Calculated properties

Lu/Ta co-substituted Hf$_{0.5}$Zr$_{0.5}$O$_2$ (monoclinic, P21/c) with cation fractions of 3.12% and 3.12%, respectively, cell and ions relaxed to zero stress, single Hf$_{15}$Zr$_{15}$LuTaO$_{64}$ SQS cell / r²SCAN / mean static relative permittivity at constant strain: 19.0 / smallest principal value of ε$_r$^S (static): 15.6 / median principal value of the static relative permittivity tensor, constant strain: 19.8 / highest principal static relative permittivity at constant strain: 21.6
P:HfO$_2$, monoclinic P21/c, with P on 12.5% and compensating vacancies on 3.12% of the cation sites, cell and ions relaxed to zero stress, single Hf$_{27}$P$_4$O$_{64}$ SQS cell / r²SCAN / mean static relative permittivity at constant strain: 17.4 / smallest principal value of ε$_r$^S (static): 14.9 / median principal value of the static relative permittivity tensor, constant strain: 16.9 / highest principal static relative permittivity at constant strain: 20.4
polar orthorhombic (Pca21) Hf0.5Zr0.5O2 with Ga on 6.25% of the cation sites and compensating vacancies on 1.56% of the O sites, (001) film at +1% biaxial strain, one quasi-random Hf15Zr15Ga2O63 cell / r²SCAN (remark: not checked against measurements) / mean static relative permittivity at constant strain: 26.3 / out-of-plane static relative permittivity of the film, strain-clamped: 29.3 / average ion-clamped dielectric constant ε$_∞$: 4.80 / static relative permittivity ε$_r$ along the long axis a at constant strain: 20.9 / ε$_b$ at fixed strain (static): 28.7 / low-frequency dielectric constant along [001], the polar axis, at constant strain: 29.3
monoclinic (P21/c) HfO2 with Sr on 9.38% of the cation sites and compensating vacancies on 4.69% of the O sites, stress-free, one quasi-random Hf29Sr3O61 cell / HSE06 / mean static relative permittivity at constant strain: 17.1 / smallest principal value of ε$_r$^S (static): 15.0 / median principal value of the static relative permittivity tensor, constant strain: 17.5 / highest principal static relative permittivity at constant strain: 18.9
cation–anion co-doped tetragonal ZrO$_2$ (P42/nmc) with La on 6.25% of cation sites and H on 3.12% of anion sites, cell and ions relaxed to zero stress, single Zr$_{30}$La$_2$O$_{62}$H$_2$ SQS cell / r²SCAN (remark: the same calculation in r2SCAN+rVV10 missed its lab check) / mean static relative permittivity at constant strain: 62.4 / smallest principal value of ε$_r$^S (static): 20.5 / median principal value of the static relative permittivity tensor, constant strain: 75.0 / highest principal static relative permittivity at constant strain: 91.6
polar orthorhombic (Pca21) HfO2 with Y on 3.12% of the cation sites, Gd on 3.12% of the cation sites and compensating vacancies on 1.56% of the O sites, stress-free, one quasi-random Hf30YGdO63 cell / HSE06 / mean static relative permittivity at constant strain: 21.0 / static relative permittivity ε$_r$ along the long axis a at constant strain: 18.5 / ε$_b$ at fixed strain (static): 22.2 / low-frequency dielectric constant along [001], the polar axis, at constant strain: 22.4
t-ZrO$_2$:Er (P42/nmc) with 6.25% Er on the cation sublattice and 1.56% charge-compensating V_O on the O sublattice, polar-phase (111) in-plane lattice, ε$_∥$ = 0%, this phase in its lowest-energy epitaxial orientation, single quasirandom Zr$_{30}$Er$_2$O$_{63}$ supercell / r2SCAN+rVV10 (remark: this method missed its lab check) / mean static relative permittivity at constant strain: 40.7 / clamped static out-of-plane κ for a fourfold axis about 55° to the film normal: 39.6 / smallest principal value of ε$_r$^S (static): 20.4 / median principal value of the static relative permittivity tensor, constant strain: 50.3 / highest principal static relative permittivity at constant strain: 51.4
Mg/Ta co-substituted HfO$_2$ (monoclinic, P21/c) with cation fractions of 6.25% and 12.5%, respectively, cell and ions relaxed to zero stress, single Hf$_{26}$Ta$_4$Mg$_2$O$_{64}$ SQS cell / LDA / mean static relative permittivity at constant strain: 18.2 / smallest principal value of ε$_r$^S (static): 14.9 / median principal value of the static relative permittivity tensor, constant strain: 18.8 / highest principal static relative permittivity at constant strain: 20.8
rutile TiO$_2$ supercell (8 formula units) containing 1 interstitial Li plus 1 In substituting for Ti, energetically most favorable arrangement found, no external stress, P1 space group, axes of the rutile parent cell with a ≤ b, single-domain fixed-cell response at 0 K / LDA (remark: the same calculation in r2SCAN+rVV10 missed its lab check; functionals disagree on how polar it is; the cell is polar, so this may be a frozen ferroelectric's response; undoped rutile TiO2 comes out much too soft) / average total (electronic + ionic) dielectric constant: 139 / total (electronic + ionic) dielectric constant along a: 102 / static ε$_r$ along b: 193 / static dielectric constant along c: 122
Ce-doped tetragonal Hf$_{0.5}$Zr$_{0.5}$O$_2$ (P42/nmc) with 6.25% of the cation sites substituted, polar-phase (001) in-plane lattice, ε$_∥$ = 0%, this phase in its lowest-energy epitaxial orientation, single quasirandom Hf$_{15}$Zr$_{15}$Ce$_2$O$_{64}$ supercell / r2SCAN+rVV10 (remark: this method missed its lab check) / mean static relative permittivity at constant strain: 66.3 / static relative permittivity perpendicular to the film plane, strain held fixed, 4-fold axis lying in the plane: 90.6 / smallest principal value of ε$_r$^S (static): 18.8 / median principal value of the static relative permittivity tensor, constant strain: 82.8 / highest principal static relative permittivity at constant strain: 97.5
polar orthorhombic (Pca21) ZrO2 with N on 3.12% of the anion sites and compensating vacancies on 1.56% of the O sites, (111) film at -2% biaxial strain, Zr32O61N2 cell / r2SCAN+rVV10 (remark: not checked against measurements) / mean static relative permittivity at constant strain: 24.5 / out-of-plane static relative permittivity of the film, strain-clamped: 25.8 / average ion-clamped dielectric constant ε$_∞$: 5.14 / static relative permittivity ε$_r$ along the long axis a at constant strain: 20.7 / ε$_b$ at fixed strain (static): 24.6 / low-frequency dielectric constant along [001], the polar axis, at constant strain: 28.3
HfO$_2$, polar orthorhombic Pca21 structure, O sublattice 3.12% vacant with no charge compensation, (001) thin film biaxially strained by 0%, Hf$_{32}$O$_{62}$ simulation cell / r²SCAN (remark: not checked against measurements) / mean static relative permittivity at constant strain: 21.8 / out-of-plane static relative permittivity of the film, strain-clamped: 22.1 / average ion-clamped dielectric constant ε$_∞$: 5.05 / static relative permittivity ε$_r$ along the long axis a at constant strain: 19.6 / ε$_b$ at fixed strain (static): 23.8 / low-frequency dielectric constant along [001], the polar axis, at constant strain: 22.1
anatase TiO2 with 1 Ca for Ti and 1 O vacancy in 12 formula units, lowest arrangement found, stress-free, space group Cm, the ideal anatase cell's axes a ≤ b, single domain at 0 K and fixed strain / r2SCAN+rVV10 with PBEsol's Born charges and ε∞ (remark: this method missed its lab check) / average total (electronic + ionic) dielectric constant: 39.1 / total (electronic + ionic) dielectric constant along a: 38.5 / static ε$_r$ along b: 55.5 / static dielectric constant along c: 23.2
monoclinic (P21/c) HfO2, clamped to the polar phase's (101) plane at +1% biaxial strain, in its own lowest orientation / r²SCAN (remark: not checked against measurements; the monoclinic phase is strongly distorted; functionals disagree widely) / mean static relative permittivity at constant strain: 29.3 / static permittivity normal to the film (at fixed strain, with its long axis at about 45° to the film's normal, its twofold axis in the film's plane and the normal within its acute angle): 22.4 / smallest principal value of ε$_r$^S (static): 17.5 / median principal value of the static relative permittivity tensor, constant strain: 27.3 / highest principal static relative permittivity at constant strain: 43.2
t-ZrO$_2$:Ga (P42/nmc) with 6.25% Ga on the cation sublattice and 1.56% charge-compensating V_O on the O sublattice, polar-phase (111) in-plane lattice, ε$_∥$ = -1%, this phase in its lowest-energy epitaxial orientation, single quasirandom Zr$_{30}$Ga$_2$O$_{63}$ supercell / PBEsol (remark: the same calculation in r2SCAN+rVV10 missed its lab check; functionals disagree widely) / mean static relative permittivity at constant strain: 46.1 / clamped static out-of-plane κ for a fourfold axis about 55° to the film normal: 55.6 / smallest principal value of ε$_r$^S (static): 20.4 / median principal value of the static relative permittivity tensor, constant strain: 45.9 / highest principal static relative permittivity at constant strain: 72.0
yttrium-doped Hf$_{0.5}$Zr$_{0.5}$O$_2$ in the polar Pca2_1 phase, Y on 12.5% of cation sites with compensating V_O on 3.12% of O sites, film orientation (001), 0% biaxial strain, Hf$_{14}$Zr$_{14}$Y$_4$O$_{62}$ simulation cell, one quasi-random structure / LDA (remark: not checked against measurements) / mean static relative permittivity at constant strain: 24.5 / out-of-plane static relative permittivity of the film, strain-clamped: 28.2 / average ion-clamped dielectric constant ε$_∞$: 5.14 / static relative permittivity ε$_r$ along the long axis a at constant strain: 20.6 / ε$_b$ at fixed strain (static): 24.6 / low-frequency dielectric constant along [001], the polar axis, at constant strain: 28.2
Sr$_5$Ti$_4$O$_{13}$ member of the Ruddlesden-Popper homologous series, (001) film at +2% biaxial strain, space group Cmc21, the ideal Ruddlesden-Popper cell's axes a ≤ b, single domain at 0 K and fixed strain / LDA (remark: the same calculation in r2SCAN+rVV10 missed its lab check; the cell is polar, so this may be a frozen ferroelectric's response) / average total (electronic + ionic) dielectric constant: 78.9 / out-of-plane static dielectric constant: 33.7 / total (electronic + ionic) dielectric constant along a: 102 / static ε$_r$ along b: 102 / static dielectric constant along c: 33.7
rutile TiO2 with 4 interstitial H and 1 Ti vacancy in 16 formula units, lowest arrangement found, stress-free, space group C2/m, the ideal rutile cell's axes a ≤ b, single domain at 0 K and fixed strain / r2SCAN+rVV10 with PBEsol's Born charges and ε∞ (remark: this method missed its lab check; functionals disagree over twofold along one direction; functionals disagree on whether it's polar; undoped rutile TiO2 comes out much too soft) / average total (electronic + ionic) dielectric constant: 224 / total (electronic + ionic) dielectric constant along a: 132 / static ε$_r$ along b: 132 / static dielectric constant along c: 409
Si-doped m-ZrO$_2$ (space group P21/c), 3.12 cat.% Si, with uncompensated O vacancies at 1.56% of O sites, cell and ions relaxed to zero stress, single Zr$_{31}$SiO$_{63}$ SQS cell / HSE06 (remark: not checked against measurements) / mean static relative permittivity at constant strain: 18.7 / average ion-clamped dielectric constant ε$_∞$: 4.61 / smallest principal value of ε$_r$^S (static): 15.9 / median principal value of the static relative permittivity tensor, constant strain: 19.1 / highest principal static relative permittivity at constant strain: 21.2
monoclinic (P21/c) ZrO2 with Sr on 9.38% of the cation sites and compensating vacancies on 4.69% of the O sites, stress-free, one quasi-random Zr29Sr3O61 cell / PBEsol / mean static relative permittivity at constant strain: 20.6 / smallest principal value of ε$_r$^S (static): 17.8 / median principal value of the static relative permittivity tensor, constant strain: 21.3 / highest principal static relative permittivity at constant strain: 22.6
calcium-doped Hf$_{0.5}$Zr$_{0.5}$O$_2$ in the polar Pca2_1 phase, Ca on 3.12% of cation sites with compensating V_O on 1.56% of O sites, film orientation (111), +3% biaxial strain, Zr$_{16}$Hf$_{15}$CaO$_{63}$ simulation cell, one quasi-random structure / PBEsol (remark: not checked against measurements) / mean static relative permittivity at constant strain: 30.1 / out-of-plane static relative permittivity of the film, strain-clamped: 28.9 / average ion-clamped dielectric constant ε$_∞$: 5.24 / static relative permittivity ε$_r$ along the long axis a at constant strain: 23.5 / ε$_b$ at fixed strain (static): 32.5 / low-frequency dielectric constant along [001], the polar axis, at constant strain: 34.4
rock-salt MgO supercell with 4 of its 16 Mg atoms replaced by Be, one quasi-random cell, (111) film clamped to the lattice of TiN, space group P1, pseudocubic axes a ≤ b ≤ c, single domain at 0 K and fixed strain / LDA (remark: the same calculation in r2SCAN+rVV10 missed its lab check; for one orientation of the dopants; r2SCAN+rVV10 misses the rise in permittivity seen in real (Be,Mg)O films) / average total (electronic + ionic) dielectric constant: 10.0 / out-of-plane static dielectric constant: 9.37 / total (electronic + ionic) dielectric constant along a: 9.69 / static ε$_r$ along b: 10.1 / static dielectric constant along c: 10.2
perovskite SrTiO3 with 4 Ba for Sr in 8 formula units, one quasi-random cell, (001) film at -2% biaxial strain, space group P42mc, pseudocubic axes a ≤ b, single domain at 0 K and fixed strain / r2SCAN+rVV10 with PBEsol's Born charges and ε∞ (remark: this method missed its lab check; for one orientation of the dopants; the cell is polar, so this may be a frozen ferroelectric's response; omits the quantum motion that keeps real SrTiO3 non-polar) / average total (electronic + ionic) dielectric constant: 80.1 / out-of-plane static dielectric constant: 28.6 / total (electronic + ionic) dielectric constant along a: 106 / static ε$_r$ along b: 106 / static dielectric constant along c: 28.6
o-ZrO$_2$ (Pca21) with 6.25 cation % Sr filled layer by layer into adjacent cation planes stacked along [001] and compensating vacancies at 3.12% of the O positions, Zr$_{30}$Sr$_2$O$_{62}$ cell at its equilibrium lattice parameters / r2SCAN+rVV10 / mean static relative permittivity at constant strain: 27.5 / static relative permittivity ε$_r$ along the long axis a at constant strain: 23.0 / ε$_b$ at fixed strain (static): 26.8 / low-frequency dielectric constant along [001], the polar axis, at constant strain: 32.6